DFT results

compound	system	theory	remark	result
an O vacancy near the interface of HfO2 on Ga-terminated GaAs(001)	1.1 Å into the amorphous HfO2 from interface 2, the lower cation-terminated (001) face of GaAs against HfO2, at a site bonded to 1 Ga + 2 Hf	HSE06	one site in one model; one charge is only metastable; includes a wider rearrangement of the stack; the defect moves or rebonds away from this site; not converged with the cell's size; a lower structure may be missing; this method missed its lab check; includes rebonding	position of the vertical +1 → +2 level above the top of the valence band of GaAs -0.27 eV; mass-weighted structural difference between the equilibrium geometries in charge states +2 and +1 27.5 amu^½ Å
an As vacancy near the interface of pseudomorphic Al0.25Ga0.75As on GaAs(001)	6.4 Å into the GaAs from interface 1, at a site bonded to 4 Ga	HSE06	one site in one model; a metastable level; this method missed its lab check; includes rebonding	position of the vertical 0 → -1 level above the top of the valence band of GaAs 1.09 eV; E(q = -1, geometry of q = 0) − E(q = -1, relaxed geometry) 0.49 eV; position of the vertical -1 → 0 level above the top of the valence band of GaAs 0.12 eV; E(q = 0, geometry of q = -1) − E(q = 0, relaxed geometry) 0.48 eV; mass-weighted structural difference between the equilibrium geometries in charge states 0 and -1 11.7 amu^½ Å